Within HSE06 hybrid DFT, a neutral S vacancy in SnSTe (space group I4_1md, no. 109) (supercell of 24 atoms) (remark: doubtful: the cells may differ in a second way, such as a distortion that only some of them made, so their differences needn't come from the stated change) is found to have a density of states within about 0.4 eV of the Fermi energy of 0.114 states/eV per atom.
Si substituting for Al (site 3 of 4) in ScHf3Al8 (space group P3m1) (1 in 24) was studied in r2SCAN meta-GGA, where its density of states within about 0.4 eV of the Fermi energy equals 0.360 states/eV per atom.
Zn2Pt3La2 (space group P2_1/m, no. 11) was studied in DFT (PBEsol), where its density of states within about 0.4 eV of the Fermi energy equals 0.516 states/eV per atom.
Neutral Ir on the Ta site in Al3IrTa2 (space group P6_3/mmc, no. 194) (supercell of 36 atoms) was studied in rev-vdW-DF2, where its density of states within about 0.4 eV of the Fermi energy equals 0.496 states/eV per atom.
CoMoTi2 (space group P4/mmm, no. 123) was studied in r2SCAN meta-GGA, where its density of states within about 0.4 eV of the Fermi energy equals 0.816 states/eV per atom, its spin polarization near the Fermi level equals 3.11 % and its max. atomic spin moment ms equals 1.228 μ_B.
Within DFT (PBEsol), S substituting for P (3-fold site) in Y2Ni12P7 (space group P-6) (1 in 14) is found to have a density of states within about 0.4 eV of the Fermi energy of 0.559 states/eV per atom.
Within r2SCAN meta-GGA, substitutional Re in fcc Pd (1 of 27 replaced) is found to have a density of states within about 0.4 eV of the Fermi energy of 1.464 states/eV per atom.
Within DFT-LDA, Na substituting for Cu in Cu2MgO3 (space group Pmmn, no. 59) (doped with 25% sodium) is found to have a density of states within about 0.4 eV of the Fermi energy of 0.323 states/eV per atom.
Within r2SCAN+rVV10+SOC, a neutral Al vacancy in Al12Ru (space group Im-3, no. 204) (supercell of 26 atoms) is found to have a density of states within about 0.4 eV of the Fermi energy of 0.276 states/eV per atom.
Pt substituting for Rh in Pd7Rh (space group Fm-3m, no. 225) (1 of 4 replaced) was studied in r2SCAN meta-GGA, where its density of states within about 0.4 eV of the Fermi energy equals 1.603 states/eV per atom.
A neutral Cu vacancy (next to 3 Ag and 9 Cu) in Al3Cu2Ag3 (space group P3m1, no. 156) (supercell of 32 atoms) was studied in DFT-LDA, where its density of states within about 0.4 eV of the Fermi energy equals 0.297 states/eV per atom.
A neutral Pt vacancy (4-fold site) in Ba2Pt3AuGa4 (space group P-4m2) (30-atom cell) was studied in rMS-RPBEl, where its density of states within about 0.4 eV of the Fermi energy equals 0.580 states/eV per atom.